First-principles data

[r2SCAN meta-GGA] Lu2S2Te (Immm): a-axis lattice constant = 4.079 Å, b-axis lattice constant = 5.255 Å, cell parameter along the c axis = 13.14 Å
[HSE06 hybrid DFT] Ga6AlP7 (R3m): calculated width of the largest electronic gap close to E_F = 2.252 eV, calculated energy separation between the highest filled and lowest empty states = 2.252 eV
[DFT (PBEsol)] Ag2AuGaF6 (C2/m), (010) facet, 4.3-Å-thick slab: electron affinity χ = 4.70 eV
[r2SCAN meta-GGA] AlZrTaO6 (P42nm), (100) facet, 4.7-Å-thick slab: γ_surf = 1.26 J m-2
[MS0] NbSe2 (niobium(IV) selenide) (P63/mmc) (remark: doubtful: the cell's symmetry or starting geometry may have kept it from a lower structure): DOS near E_F (about ±0.4 eV) = 0.601 states/eV per atom
[r2SCAN meta-GGA] Y4PtSe2S (P2/m): a-axis lattice constant = 7.088 Å, b-axis lattice constant = 3.984 Å, cell parameter along the c axis = 7.128 Å
[TM] Sb4Se3 (C2/m), Cl substituting for Se (site 3 of 3), 1 in 18 (remark: doubtful: it includes the strain energy of another functional's geometry): substitution energy E_sub = -0.07 eV
[PET-MAD-S 1.6 (machine-learned potential)] CsKCd2P2 (P-3m1): Hill shear modulus = 22.09 GPa, E_VRH = 54.14 GPa, elastic modulus C11 = 90.33 GPa, elastic modulus C12 = 28.39 GPa, elastic modulus C13 = 11.13 GPa, elastic modulus C33 = 41.52 GPa
[r2SCAN meta-GGA] LiSiGeAs3 (Cc): average distance from Ge to its 4 nearest neighbors = 2.454 Å, average distance from Si to its 4 nearest neighbors = 2.368 Å
[HISS] Hf2Mo3Ge4 (P21/c), (010) facet, 10.2-Å-thick slab: DOS near E_F (about ±0.2 eV) = 0.276 states/eV per atom
[r2SCAN meta-GGA] TaNbNi (Fmmm), Mn incorporated on the Ni sublattice (Mn_{Ni}), 1 of 12 replaced: a-axis lattice constant = 4.881 Å, b-axis lattice constant = 8.655 Å, cell parameter along the c axis = 8.827 Å, average nearest-neighbor distance at the 10-coordinate dopant site = 2.584 Å, relative change in mean atomic volume = 0.106 %
[PET-OMat-S (machine-learned potential)] MnCoFe2Pd6Ni6 (I4mm): Hill shear modulus = 73.62 GPa, E_VRH = 184.8 GPa, maximum phonon frequency at Γ (simulation cell) = 254.3 cm^-1, energy relative to the composition-weighted average of MnFePd3Ni3 and CoFePd3Ni3 in their P4mm forms = -0.491 meV per atom, Voigt-Reuss-Hill Poisson ratio ν_VRH = 0.256, longitudinal wave velocity of the polycrystalline aggregate = 4.784 km s⁻¹
[HSE03] Nb2Sn3 (Cmce): calculated E_g = 0.00 eV
[r2SCAN meta-GGA] Pt2Si3 (P63/mmc), Au incorporated on the Pt sublattice (Au_{Pt}), 1 of 16 replaced: substitution energy E_sub = 1.95 eV
[DFT (PBEsol)] Sc2ZrNiCu2Ga3 (Amm2): DOS near E_F (about ±0.4 eV) = 0.525 states/eV per atom, maximum phonon frequency at Γ (simulation cell) = 249.3 cm^-1
[HSE06 hybrid DFT] LaCuIn2, (001) film, ca. 11 Å thick, in the ordered crystal's own setting: DOS near E_F (about ±0.2 eV) = 0.545 states/eV per atom
[SCAN+rVV10] CdZnSeTe (I212121): calculated width of the largest electronic gap close to E_F = 1.039 eV, calculated energy separation between the highest filled and lowest empty states = 1.039 eV
[r2SCAN meta-GGA] MoNi2 (P6/mmm): DOS near E_F (about ±0.4 eV) = 1.068 states/eV per atom
[r2SCAN meta-GGA] Hf3ZrO8 (P-42m), neutral O vacancy (4-fold site), 24-atom cell, from the pure elements: ΔE_f = 6.54 eV
[HSE06 hybrid DFT] InAlPSb (P3m1): calculated width of the largest electronic gap close to E_F = 0.562 eV, calculated energy separation between the highest filled and lowest empty states = 0.562 eV
[HSE06 hybrid DFT] ScInS2 (R-3m): calculated width of the largest electronic gap close to E_F = 0.854 eV, calculated energy separation between the highest filled and lowest empty states = 0.854 eV
[HSE06 hybrid DFT] C14 TiZn2 (P63/mmc), (10-10) surface, 8.6 Å film: calculated E_g = 0.00 eV
[B1WC] thortveitite-type indium digermanate: calculated width of the largest electronic gap close to E_F = 3.572 eV, calculated energy separation between the highest filled and lowest empty states = 3.572 eV; vs measured: band gap 4.43 eV
[r²SCAN+SOC] BaIrP (P213): DOS near E_F (about ±0.4 eV) = 0.312 states/eV per atom
[PET-OMat-S (machine-learned potential)] In2Ga2P3As (Amm2), neutral In-on-P antisite (In_{P}) (site 1 of 2), 32-atom cell, μ_i = μ_i(pure element): ΔE_f = 2.25 eV
[SOGGA] HfTi2MoN4 (P2/m): ΔE_f = -1.55 eV/atom
[DFT (PBEsol)] BaCuGe3 (I4mm), (100) facet, 6.8-Å-thick slab: vacuum work function = 3.76 eV
[OFR2] In8P4As3Sb (P3m1), neutral In interstitial, 48-atom cell, from the pure elements (remark: doubtful: it includes the strain energy of another functional's geometry): ΔE_f = 1.88 eV
[DFT (PBEsol)] Cu2MnSiS4 (I-42m), (100) surface, 7.9 Å film: vacuum work function = 5.90 eV
[DFT-LDA] In4Ga2P3As3 (P-4m2), neutral In-on-As antisite (next to 4 Ga), 24-atom cell, from the pure elements (remark: doubtful: it includes the strain energy of another functional's geometry): ΔE_f = 2.00 eV
[rVV10] Hf4ZrSe6Te4 (P3m1), neutral O in an interstitial position (O_{i}), 45-atom cell, μ_i = μ_i(pure element): ΔE_f = -2.42 eV
[r2SCAN meta-GGA] Sn2Si5C (Cm), (010) facet, 5.8-Å-thick slab: vacuum work function = 4.82 eV